Relaxed structures from a DFT study of Ga on Zr's site at the coherent twin boundary through the cations on (111) in ZrN (Fm-3m)

They can include metastable forms and reference structures, such as a clean host or a free molecule. Learned potentials proposed many of the starting structures, and made any amorphous part.

A guest at one site (GaN126Zr125), relaxed in r2SCAN:
252
Lattice="9.7285 0 0 -4.8643 8.4252 0 0 0 37.2119" pbc="T T T"
Zr 1.621 0.936 1.263
Zr 4.864 0.94 1.267
Zr 8.108 0.94 1.267
Zr -0.003 3.742 1.267
Zr 3.246 3.742 1.267
Zr 6.486 3.745 1.265
Zr -1.625 6.552 1.267
Zr 1.621 6.553 1.255
Zr 4.868 6.552 1.267
N 0.003 1.871 2.586
N 3.24 1.871 2.586
N 6.486 1.874 2.579
N -1.623 4.68 2.579
N 1.621 4.679 2.574
N 4.865 4.68 2.579
N -3.243 7.492 2.586
N -0.001 7.49 2.574
N 3.244 7.49 2.574
Zr 0.002 0.001 3.906
Zr 3.241 0.001 3.906
Zr 6.486 0 3.892
Zr 1.621 2.806 3.906
Zr 4.868 2.811 3.901
Zr 8.103 2.811 3.901
Zr 0 5.617 3.892
Zr 3.243 5.617 3.892
Zr 6.486 5.612 3.901
N 1.621 6.553 5.199
N 1.621 0.936 5.256
N 4.86 0.943 5.25
N 8.111 0.943 5.25
N -0.004 3.737 5.25
N 3.247 3.737 5.25
N 6.486 3.745 5.258
N -1.63 6.553 5.25
N 4.873 6.553 5.25
Zr 1.621 4.715 6.535
Zr 0.03 7.472 6.535
Zr 3.213 7.472 6.535
Zr 0.011 1.866 6.586
Zr 3.232 1.866 6.586
Zr 6.486 1.869 6.564
Zr -1.619 4.682 6.564
Zr 4.862 4.682 6.564
Zr -3.243 7.501 6.586
N 6.486 -0.001 7.847
N -1.615 2.805 7.849
N 4.858 2.805 7.849
N 1.621 2.898 7.769
N -3.243 5.624 7.849
N 0.001 5.617 7.847
N 3.242 5.617 7.847
N -1.543 8.38 7.769
N 4.786 8.38 7.769
Ga 1.621 0.936 9.248
Zr 4.85 0.916 9.248
Zr 8.121 0.916 9.248
Zr 0.024 3.742 9.248
Zr 3.219 3.742 9.248
Zr 6.486 3.745 9.248
Zr -1.611 6.575 9.248
Zr 1.621 6.553 9.248
Zr 4.854 6.575 9.248
N 6.486 -0.001 10.65
N -1.615 2.805 10.648
N 4.858 2.805 10.648
N -3.243 5.624 10.648
N 0.001 5.617 10.65
N 3.242 5.617 10.65
N 1.621 2.898 10.727
N -1.543 8.38 10.727
N 4.786 8.38 10.727
Zr 0.011 1.866 11.91
Zr 3.232 1.866 11.91
Zr 6.486 1.869 11.932
Zr -1.619 4.682 11.932
Zr 4.862 4.682 11.932
Zr -3.243 7.501 11.91
Zr 1.621 4.715 11.961
Zr 0.03 7.472 11.961
Zr 3.213 7.472 11.961
N 1.621 0.936 13.241
N 4.86 0.943 13.246
N 8.111 0.943 13.246
N -0.004 3.737 13.246
N 3.247 3.737 13.246
N 6.486 3.745 13.238
N -1.63 6.553 13.246
N 4.873 6.553 13.246
N 1.621 6.553 13.297
Zr 0.002 0.001 14.591
Zr 3.241 0.001 14.591
Zr 6.486 0 14.604
Zr 1.621 2.806 14.591
Zr 4.868 2.811 14.595
Zr 8.103 2.811 14.595
Zr 0 5.617 14.604
Zr 3.243 5.617 14.604
Zr 6.486 5.612 14.595
N 0.003 1.871 15.911
N 3.24 1.871 15.911
N 6.486 1.874 15.917
N -1.623 4.68 15.917
N 1.621 4.679 15.922
N 4.865 4.68 15.917
N -3.243 7.492 15.911
N -0.001 7.49 15.922
N 3.244 7.49 15.922
Zr 1.621 0.936 17.233
Zr 4.864 0.94 17.229
Zr 8.108 0.94 17.229
Zr -0.003 3.742 17.229
Zr 3.246 3.742 17.229
Zr 6.486 3.745 17.232
Zr -1.625 6.552 17.229
Zr 1.621 6.553 17.242
Zr 4.868 6.552 17.229
N 6.486 0.001 18.557
N -1.622 2.809 18.56
N 1.621 2.81 18.556
N 4.865 2.809 18.56
N -3.243 5.616 18.56
N -0.001 5.616 18.557
N 3.244 5.616 18.557
N -1.62 8.424 18.556
N 4.863 8.424 18.556
Zr 0.001 1.872 19.884
Zr 3.242 1.872 19.884
Zr 6.486 1.87 19.885
Zr -1.619 4.682 19.885
Zr 1.621 4.68 19.885
Zr 4.862 4.682 19.885
Zr -3.243 7.49 19.884
Zr -0.001 7.49 19.885
Zr 3.244 7.49 19.885
N 1.621 0.936 21.199
N 4.863 0.937 21.197
N 8.108 0.937 21.197
N 0 3.743 21.197
N 3.243 3.743 21.197
N 6.486 3.745 21.195
N -1.622 6.553 21.197
N 1.621 6.553 21.195
N 4.865 6.553 21.197
Zr 3.244 -0.001 22.515
Zr 6.486 0 22.517
Zr 9.727 -0.001 22.515
Zr -1.622 2.809 22.516
Zr 1.621 2.81 22.515
Zr 4.865 2.809 22.516
Zr -3.243 5.616 22.516
Zr 0 5.617 22.517
Zr 3.243 5.617 22.517
N 0.001 1.872 23.867
N 3.242 1.872 23.867
N 6.486 1.873 23.867
N -1.622 4.68 23.867
N 1.621 4.679 23.868
N 4.865 4.68 23.867
N -3.243 7.49 23.867
N -0.001 7.49 23.868
N 3.244 7.49 23.868
Zr 1.621 0.936 25.176
Zr 4.865 0.936 25.175
Zr 8.106 0.936 25.175
Zr 0 3.745 25.175
Zr 3.243 3.745 25.175
Zr 6.486 3.745 25.174
Zr -1.621 6.552 25.175
Zr 1.621 6.553 25.173
Zr 4.864 6.552 25.175
N 0 0 26.453
N 3.243 0 26.453
N 6.486 0 26.453
N -1.622 2.808 26.453
N 1.621 2.809 26.453
N 4.864 2.808 26.453
N -3.243 5.617 26.453
N 0 5.617 26.453
N 3.243 5.617 26.453
Zr 0 1.873 27.854
Zr 3.243 1.873 27.854
Zr 6.486 1.872 27.854
Zr -1.621 4.681 27.854
Zr 1.621 4.681 27.854
Zr 4.864 4.681 27.854
Zr -3.243 7.488 27.854
Zr 0 7.489 27.854
Zr 3.243 7.489 27.854
N 0 0 29.255
N 3.243 0 29.255
N 6.486 0 29.255
N -1.622 2.808 29.255
N 1.621 2.809 29.255
N 4.864 2.808 29.255
N -3.243 5.617 29.255
N 0 5.617 29.255
N 3.243 5.617 29.255
Zr 1.621 0.936 30.532
Zr 4.865 0.936 30.534
Zr 8.106 0.936 30.534
Zr 0 3.745 30.534
Zr 3.243 3.745 30.534
Zr 6.486 3.745 30.535
Zr -1.621 6.552 30.534
Zr 1.621 6.553 30.536
Zr 4.864 6.552 30.534
N 0.001 1.872 31.841
N 3.242 1.872 31.841
N 6.486 1.873 31.842
N -1.622 4.68 31.842
N 1.621 4.679 31.84
N 4.865 4.68 31.842
N -3.243 7.49 31.841
N -0.001 7.49 31.84
N 3.244 7.49 31.84
Zr 3.244 -0.001 33.193
Zr 6.486 0 33.191
Zr 9.727 -0.001 33.193
Zr -1.622 2.809 33.192
Zr 1.621 2.81 33.193
Zr 4.865 2.809 33.192
Zr -3.243 5.616 33.192
Zr 0 5.617 33.191
Zr 3.243 5.617 33.191
N 1.621 0.936 34.51
N 4.863 0.937 34.511
N 8.108 0.937 34.511
N 0 3.743 34.511
N 3.243 3.743 34.511
N 6.486 3.745 34.514
N -1.622 6.553 34.511
N 1.621 6.553 34.513
N 4.865 6.553 34.511
Zr 0.001 1.872 35.824
Zr 3.242 1.872 35.824
Zr 6.486 1.87 35.824
Zr -1.619 4.682 35.824
Zr 1.621 4.68 35.823
Zr 4.862 4.682 35.824
Zr -3.243 7.49 35.824
Zr -0.001 7.49 35.823
Zr 3.244 7.49 35.823
N -1.622 2.809 37.149
N 4.865 2.809 37.149
N -3.243 5.616 37.149
N 6.486 0.001 37.151
N 1.621 2.81 37.152
N -0.001 5.616 37.151
N 3.244 5.616 37.151
N -1.62 8.424 37.152
N 4.863 8.424 37.152

A guest at one site (GaN126Zr125), relaxed in r2SCAN:
252
Lattice="9.7285 0 0 -4.8643 8.4252 0 0 0 37.2119" pbc="T T T"
Ga 1.621 0.936 1.255
Zr 4.87 0.936 1.279
Zr 8.101 0.936 1.279
Zr 6.486 3.745 1.269
Zr -0.003 3.75 1.279
Zr 3.246 3.75 1.279
Zr -1.618 6.548 1.279
Zr 4.861 6.548 1.279
Zr 1.621 6.553 1.269
N 0.069 1.832 2.529
N 3.174 1.832 2.529
N -3.243 7.569 2.529
N 6.486 1.878 2.589
N -1.626 4.678 2.589
N 1.621 4.674 2.583
N 4.869 4.678 2.589
N -0.006 7.492 2.583
N 3.249 7.492 2.583
Zr 0.008 0.004 3.903
Zr 3.235 0.004 3.903
Zr 1.621 2.8 3.903
Zr 4.887 2.822 3.913
Zr 8.084 2.822 3.913
Zr 0.007 5.621 3.894
Zr 3.235 5.621 3.894
Zr 6.486 5.59 3.913
Zr 1.621 8.417 3.894
N 1.621 0.936 5.246
N 4.867 0.94 5.247
N 8.104 0.94 5.247
N -0.005 3.745 5.247
N 3.248 3.745 5.247
N -1.624 6.549 5.247
N 4.866 6.549 5.247
N 6.486 3.745 5.258
N 1.621 6.553 5.258
Zr 0.008 1.868 6.555
Zr 3.235 1.868 6.555
Zr 6.486 1.869 6.559
Zr -1.619 4.682 6.559
Zr 1.621 4.677 6.555
Zr 4.862 4.682 6.559
Zr -3.243 7.498 6.555
Zr -0.003 7.491 6.555
Zr 3.246 7.491 6.555
N 3.244 -0.001 7.842
N 6.486 0 7.842
N 9.727 -0.001 7.842
N -1.62 2.808 7.837
N 1.621 2.81 7.842
N 4.863 2.808 7.837
N -3.243 5.618 7.837
N 0 5.617 7.842
N 3.242 5.617 7.842
Zr 1.621 0.936 9.241
Zr 4.865 0.936 9.242
Zr 8.107 0.936 9.242
Zr 0 3.745 9.242
Zr 3.243 3.745 9.242
Zr 6.486 3.745 9.247
Zr -1.621 6.553 9.242
Zr 1.621 6.553 9.243
Zr 4.864 6.553 9.242
N 0 0 10.646
N 3.243 0 10.646
N 6.486 0 10.646
N -1.621 2.808 10.644
N 1.621 2.809 10.646
N 4.864 2.808 10.644
N -3.243 5.617 10.644
N 0 5.617 10.646
N 3.243 5.617 10.646
Zr 0 1.872 11.924
Zr 3.243 1.872 11.924
Zr 6.486 1.872 11.924
Zr -1.621 4.681 11.924
Zr 1.621 4.681 11.924
Zr 4.864 4.681 11.924
Zr -3.243 7.489 11.924
Zr 0 7.489 11.924
Zr 3.243 7.489 11.924
N 1.621 0.936 13.234
N 4.864 0.936 13.234
N 8.107 0.936 13.234
N 0 3.744 13.234
N 3.243 3.744 13.234
N 6.486 3.745 13.232
N -1.622 6.553 13.234
N 1.621 6.553 13.235
N 4.864 6.553 13.234
Zr 0 0 14.587
Zr 3.242 0 14.587
Zr 6.486 0 14.587
Zr -1.622 2.809 14.587
Zr 1.621 2.808 14.587
Zr 4.865 2.809 14.587
Zr -3.243 5.616 14.587
Zr 0 5.617 14.587
Zr 3.243 5.617 14.587
N -0.001 1.873 15.908
N 3.243 1.873 15.908
N 6.486 1.872 15.909
N -1.621 4.681 15.909
N 1.621 4.682 15.909
N 4.864 4.681 15.909
N -3.243 7.488 15.908
N 0.001 7.489 15.909
N 3.242 7.489 15.909
Zr 1.621 0.936 17.221
Zr 4.864 0.936 17.221
Zr 8.108 0.936 17.221
Zr 0 3.744 17.221
Zr 3.243 3.744 17.221
Zr 6.486 3.745 17.221
Zr -1.622 6.553 17.221
Zr 1.621 6.553 17.222
Zr 4.865 6.553 17.221
N 0 0 18.551
N 3.243 0 18.551
N 6.486 0 18.55
N -1.622 2.808 18.551
N 1.621 2.809 18.551
N 4.864 2.808 18.551
N -3.243 5.617 18.551
N 0 5.617 18.55
N 3.243 5.617 18.55
Zr 0 1.872 19.881
Zr 3.243 1.872 19.881
Zr 6.486 1.872 19.881
Zr -1.621 4.681 19.881
Zr 1.621 4.68 19.881
Zr 4.864 4.681 19.881
Zr -3.243 7.489 19.881
Zr 0 7.489 19.881
Zr 3.243 7.489 19.881
N 1.621 0.936 21.193
N 4.864 0.936 21.194
N 8.107 0.936 21.194
N 0 3.745 21.194
N 3.242 3.745 21.194
N 6.486 3.745 21.194
N -1.621 6.553 21.194
N 1.621 6.553 21.196
N 4.864 6.553 21.194
Zr 0 0 22.516
Zr 3.242 0 22.516
Zr 6.486 0.002 22.515
Zr -1.622 2.809 22.515
Zr 1.621 2.808 22.516
Zr 4.865 2.809 22.515
Zr -3.243 5.616 22.515
Zr -0.001 5.616 22.515
Zr 3.244 5.616 22.515
N 0 1.872 23.868
N 3.243 1.872 23.868
N 6.486 1.872 23.869
N -1.621 4.681 23.869
N 1.621 4.681 23.867
N 4.864 4.681 23.869
N -3.243 7.489 23.868
N 0.001 7.489 23.867
N 3.242 7.489 23.867
Zr 1.621 0.936 25.178
Zr 4.864 0.936 25.177
Zr 8.107 0.936 25.177
Zr 0 3.744 25.177
Zr 3.243 3.744 25.177
Zr 6.486 3.745 25.176
Zr -1.622 6.553 25.177
Zr 1.621 6.553 25.175
Zr 4.864 6.553 25.177
N 0 0 26.459
N 3.243 0 26.459
N -1.622 2.808 26.459
N 1.621 2.808 26.459
N 4.864 2.808 26.459
N -3.243 5.617 26.459
N 0.001 5.617 26.458
N 3.242 5.617 26.458
N 1.621 8.424 26.458
Zr 0 1.873 27.861
Zr 3.243 1.873 27.861
Zr 6.486 1.872 27.862
Zr -1.621 4.681 27.862
Zr 1.621 4.68 27.861
Zr 4.864 4.681 27.862
Zr -3.243 7.489 27.861
Zr -0.001 7.489 27.861
Zr 3.244 7.489 27.861
N 0.001 0.001 29.263
N 3.241 0.001 29.263
N 6.486 0.001 29.263
N -1.621 2.808 29.265
N 1.621 2.807 29.263
N 4.864 2.808 29.265
N -3.243 5.617 29.265
N -0.001 5.616 29.263
N 3.244 5.616 29.263
Zr 4.863 0.936 30.541
Zr 8.108 0.936 30.541
Zr 0.001 3.744 30.541
Zr 3.242 3.744 30.541
Zr 6.486 3.745 30.542
Zr -1.621 6.554 30.541
Zr 1.621 6.553 30.535
Zr 4.864 6.554 30.541
Zr 1.621 0.936 30.551
N -0.004 1.875 31.85
N 3.247 1.875 31.85
N 6.486 1.875 31.851
N -1.623 4.679 31.851
N 1.621 4.681 31.851
N 4.866 4.679 31.851
N -3.243 7.485 31.85
N 0 7.489 31.851
N 3.243 7.489 31.851
Zr 0.005 0.003 33.209
Zr 3.238 0.003 33.209
Zr 6.486 0.005 33.208
Zr -1.613 2.803 33.21
Zr 1.621 2.803 33.209
Zr 4.856 2.803 33.21
Zr -3.243 5.627 33.21
Zr -0.004 5.615 33.208
Zr 3.247 5.615 33.208
N 1.621 0.936 34.533
N 4.864 0.933 34.53
N 8.107 0.933 34.53
N 0.003 3.746 34.53
N 3.24 3.746 34.53
N 6.486 3.745 34.517
N -1.619 6.554 34.53
N 1.621 6.553 34.519
N 4.862 6.554 34.53
Zr 0.001 1.872 35.832
Zr 3.242 1.872 35.832
Zr 6.486 1.874 35.84
Zr -1.623 4.68 35.84
Zr 1.621 4.702 35.82
Zr 4.866 4.68 35.84
Zr -3.243 7.49 35.832
Zr 0.018 7.478 35.82
Zr 3.225 7.478 35.82
N 0.058 0.033 37.204
N 3.185 0.033 37.204
N 1.621 2.742 37.204
N -1.615 2.804 37.163
N 4.858 2.804 37.163
N -3.243 5.625 37.163
N 0.004 5.619 37.154
N 3.239 5.619 37.154
N 1.621 8.421 37.154
